Simulation summary

| Crystal | Symmetry | System | Functional | Remark | Result |
|---|---|---|---|---|---|
| FO4Sb3 | #14 | hole-type charge carriers | HSE06 + SOC | - | Seebeck coefficient at 900 K and a carrier concentration of 1e+18 cm⁻³ 694 uV/K; Seebeck coefficient at 900 K and a carrier concentration of 1e+19 cm⁻³ 496 uV/K; Seebeck coefficient at 900 K and a carrier concentration of 1e+20 cm⁻³ 301 uV/K; Seebeck coefficient at 900 K and a carrier concentration of 1e+21 cm⁻³ 131 uV/K |
| Cd4O5Zn | #160 | hole-type charge carriers | HSE06 + SOC | - | Seebeck coefficient at 900 K and a carrier concentration of 1e+18 cm⁻³ 646 uV/K; Seebeck coefficient at 900 K and a carrier concentration of 1e+19 cm⁻³ 590 uV/K; Seebeck coefficient at 900 K and a carrier concentration of 1e+20 cm⁻³ 395 uV/K; Seebeck coefficient at 900 K and a carrier concentration of 1e+21 cm⁻³ 211 uV/K |
| Sb2Se3 | C2/m | holes | HSE06 + SOC | - | Seebeck coefficient at 900 K and a carrier concentration of 1e+18 cm⁻³ 66 uV/K |
| Sr5Ta4O15 | P-3c1 | electrons | HSE06 + SOC | - | Seebeck coefficient at 900 K and a carrier concentration of 1e+18 cm⁻³ -720 uV/K; Seebeck coefficient at 900 K and a carrier concentration of 1e+19 cm⁻³ -522 uV/K; Seebeck coefficient at 900 K and a carrier concentration of 1e+20 cm⁻³ -330 uV/K; Seebeck coefficient at 900 K and a carrier concentration of 1e+21 cm⁻³ -167 uV/K |
| AgGeRhS4 | #74 | hole-type charge carriers | HSE06 + SOC | - | Seebeck coefficient at 900 K and a carrier concentration of 1e+18 cm⁻³ 782 uV/K; Seebeck coefficient at 900 K and a carrier concentration of 1e+19 cm⁻³ 585 uV/K; Seebeck coefficient at 900 K and a carrier concentration of 1e+20 cm⁻³ 388 uV/K; Seebeck coefficient at 900 K and a carrier concentration of 1e+21 cm⁻³ 202 uV/K |
| Ge3Te2Se | P-3m1 | electrons | r2SCAN + SOC | The undoped crystal's own electrons and holes change the coefficient by 10 μV/K or more up to 10¹⁸ per cm³ at 300 K, up to 10¹⁹ at 600 K and up to 10²⁰ at 900 K, and the second set's often at heavier doping and lower temperature too. Those values, of which some even have their sign reversed, hang on the gap, and on giving electrons and holes the same relaxation time. r2SCAN usually makes a gap too narrow. HSE06 gives these bands a gap of 0.29 eV | Seebeck coefficient at 900 K and a carrier concentration of 1e+19 cm⁻³ -16 uV/K |
| Cu2O | #11 | hole-type charge carriers | HSE06 + SOC | - | Seebeck coefficient at 900 K and a carrier concentration of 1e+18 cm⁻³ -118 uV/K; Seebeck coefficient at 900 K and a carrier concentration of 1e+19 cm⁻³ 221 uV/K; Seebeck coefficient at 900 K and a carrier concentration of 1e+20 cm⁻³ 215 uV/K; Seebeck coefficient at 900 K and a carrier concentration of 1e+21 cm⁻³ 102 uV/K |
| Se7Sn5 | #12 | hole-type charge carriers | r2SCAN + SOC | The undoped crystal's own electrons and holes change the coefficient by 10 μV/K or more up to 10²⁰ per cm³ at 300 K, up to 10²¹ at 600 K and up to 10²¹ at 900 K, and the second set's often at heavier doping and lower temperature too. Those values, of which some even have their sign reversed, hang on the overlap, and on giving electrons and holes the same relaxation time. r2SCAN can close a real gap. HSE06 gives these bands no gap | Seebeck coefficient at 900 K and a carrier concentration of 1e+18 cm⁻³ 3 uV/K; Seebeck coefficient at 900 K and a carrier concentration of 1e+19 cm⁻³ 4 uV/K |
| Aurivillius-phase Bi2O9W2 | #60 | electrons in the conduction band | r2SCAN + SOC | - | Seebeck coefficient at 900 K and a carrier concentration of 1e+18 cm⁻³ -702 uV/K; Seebeck coefficient at 900 K and a carrier concentration of 1e+19 cm⁻³ -504 uV/K; Seebeck coefficient at 900 K and a carrier concentration of 1e+20 cm⁻³ -308 uV/K; Seebeck coefficient at 900 K and a carrier concentration of 1e+21 cm⁻³ -137 uV/K |
| AlMo2O8Tl | #164 | hole-type charge carriers | HSE06 + SOC | - | Seebeck coefficient at 900 K and a carrier concentration of 1e+18 cm⁻³ 816 uV/K; Seebeck coefficient at 900 K and a carrier concentration of 1e+19 cm⁻³ 618 uV/K; Seebeck coefficient at 900 K and a carrier concentration of 1e+20 cm⁻³ 420 uV/K; Seebeck coefficient at 900 K and a carrier concentration of 1e+21 cm⁻³ 224 uV/K |
| Al5Mo | #182 | hole-type charge carriers | HSE06 + SOC | - | Seebeck coefficient at 900 K and a carrier concentration of 1e+21 cm⁻³ 3 uV/K |
| B3Ba4N6Na | #229 | electrons in the conduction band | HSE06 + SOC | - | Seebeck coefficient at 900 K and a carrier concentration of 1e+18 cm⁻³ -637 uV/K; Seebeck coefficient at 900 K and a carrier concentration of 1e+19 cm⁻³ -442 uV/K; Seebeck coefficient at 900 K and a carrier concentration of 1e+20 cm⁻³ -267 uV/K; Seebeck coefficient at 900 K and a carrier concentration of 1e+21 cm⁻³ -136 uV/K |
| ScAl3C3 | P63/mmc | electrons | r2SCAN + SOC | The undoped crystal's own electrons and holes change the coefficient by 10 μV/K or more up to 10¹⁹ per cm³ at 600 K and up to 10²⁰ at 900 K, and the second set's often at heavier doping and lower temperature too. Those values hang on the gap, and on giving electrons and holes the same relaxation time. r2SCAN usually makes a gap too narrow. HSE06 gives these bands a gap of 0.74 eV | Seebeck coefficient at 900 K and a carrier concentration of 1e+18 cm⁻³ -58 uV/K |
| B2Ir5Mg2Si | #127 | hole-type charge carriers | HSE06 + SOC | - | Seebeck coefficient at 900 K and a carrier concentration of 1e+21 cm⁻³ 5 uV/K |
| cubic S2Ti | #227 | hole-type charge carriers | HSE06 + SOC | - | Seebeck coefficient at 900 K and a carrier concentration of 1e+18 cm⁻³ -19 uV/K; Seebeck coefficient at 900 K and a carrier concentration of 1e+19 cm⁻³ 51 uV/K; Seebeck coefficient at 900 K and a carrier concentration of 1e+20 cm⁻³ 230 uV/K; Seebeck coefficient at 900 K and a carrier concentration of 1e+21 cm⁻³ 119 uV/K |
| Al6Cd4O12S | #217 | hole-type charge carriers | HSE06 + SOC | The holes are so heavy that they may hop rather than move in bands, which the calculation assumes | Seebeck coefficient at 900 K and a carrier concentration of 1e+18 cm⁻³ 918 uV/K; Seebeck coefficient at 900 K and a carrier concentration of 1e+19 cm⁻³ 719 uV/K; Seebeck coefficient at 900 K and a carrier concentration of 1e+20 cm⁻³ 521 uV/K; Seebeck coefficient at 900 K and a carrier concentration of 1e+21 cm⁻³ 322 uV/K |
| AsKSn | #186 | hole-type charge carriers | HSE06 + SOC | - | Seebeck coefficient at 900 K and a carrier concentration of 1e+21 cm⁻³ 60 uV/K |
| Ca4Fe3H22Mg4 | #215 | hole-type charge carriers | HSE06 + SOC | The holes are so heavy that they may hop rather than move in bands, which the calculation assumes | Seebeck coefficient at 900 K and a carrier concentration of 1e+18 cm⁻³ 957 uV/K; Seebeck coefficient at 900 K and a carrier concentration of 1e+19 cm⁻³ 759 uV/K; Seebeck coefficient at 900 K and a carrier concentration of 1e+20 cm⁻³ 561 uV/K; Seebeck coefficient at 900 K and a carrier concentration of 1e+21 cm⁻³ 364 uV/K |
| Bi2O9SrTa2 | #139 | hole-type charge carriers | HSE06 + SOC | - | Seebeck coefficient at 900 K and a carrier concentration of 1e+18 cm⁻³ 828 uV/K; Seebeck coefficient at 900 K and a carrier concentration of 1e+19 cm⁻³ 629 uV/K; Seebeck coefficient at 900 K and a carrier concentration of 1e+20 cm⁻³ 431 uV/K; Seebeck coefficient at 900 K and a carrier concentration of 1e+21 cm⁻³ 233 uV/K |
| CsGa7 | R-3m | holes | HSE06 + SOC | - | Seebeck coefficient at 900 K and a carrier concentration of 1e+21 cm⁻³ 3 uV/K |
| tetragonal CsF2H | - | hole-type charge carriers | HSE06 + SOC | - | Seebeck coefficient at 900 K and a carrier concentration of 1e+18 cm⁻³ 865 uV/K; Seebeck coefficient at 900 K and a carrier concentration of 1e+19 cm⁻³ 667 uV/K; Seebeck coefficient at 900 K and a carrier concentration of 1e+20 cm⁻³ 469 uV/K; Seebeck coefficient at 900 K and a carrier concentration of 1e+21 cm⁻³ 274 uV/K |
| Ba3Sn2 | #96 | hole-type charge carriers | r2SCAN + SOC | The undoped crystal's own electrons and holes change the coefficient by 10 μV/K or more up to 10¹⁹ per cm³ at 600 K and up to 10²⁰ at 900 K, and the second set's often at heavier doping and lower temperature too. Those values, of which some even have their sign reversed, hang on the gap, and on giving electrons and holes the same relaxation time. r2SCAN usually makes a gap too narrow. HSE06 gives these bands a gap of 0.71 eV | Seebeck coefficient at 900 K and a carrier concentration of 1e+19 cm⁻³ -9 uV/K |